DFT results

Crystal; Symmetry; Method; Remark; Result
TlF; P4/nmm; HSE06; -; calculated minimum vertical gap between the valence and conduction bands 3.85 eV
Ag3TeI; Cc; HSE06; -; calculated minimum vertical gap between the valence and conduction bands 1.36 eV
Li4Sr3Si2N6; C2/m; HSE06; -; calculated minimum vertical gap between the valence and conduction bands 3.33 eV
antifluorite Rb2O; Fm-3m; HSE06; -; calculated minimum vertical gap between the valence and conduction bands 3.36 eV
ordered K0.5Li0.5I; P63/mmc; HSE06; -; calculated minimum vertical gap between the valence and conduction bands 4.82 eV
Pr3Ga5O12; Pmc21; HSE06; 4f levels left out; "calculated minimum vertical gap between the valence and conduction bands 3.92 eV; calculated SOC-corrected band gap 3.85 eV"
BiSbCl4; I4; HSE06; -; calculated minimum vertical gap between the valence and conduction bands 0.91 eV
AgP2; P21/c; HSE06; -; calculated minimum vertical gap between the valence and conduction bands 1.35 eV
LiAgI2; P-4m2; r2SCAN+rVV10; -; calculated minimum vertical gap between the valence and conduction bands 2.93 eV
Sm2CoAlO6; P21/c; r2SCAN+U; 4f levels left out; calculated minimum vertical gap between the valence and conduction bands 2.86 eV
GeH; P63mc; r2SCAN+D4; -; calculated minimum vertical gap between the valence and conduction bands 1.33 eV
InTeCl; Pnma; HSE06+D3; -; "calculated minimum vertical gap between the valence and conduction bands 2.64 eV; ρ 4.89 g cm⁻³; ΔE vs. competing phases 20 meV per atom"
K2NiS2; Cmc21; HSE06; -; calculated minimum vertical gap between the valence and conduction bands 3.00 eV
GaGeSe; P63mc; r2SCAN+rVV10; -; calculated minimum vertical gap between the valence and conduction bands 0.60 eV
Rb2MoO4; C2/m; HSE06; -; calculated minimum vertical gap between the valence and conduction bands 6.10 eV
GaBF4; I-42m; HSE06; -; calculated minimum vertical gap between the valence and conduction bands 6.15 eV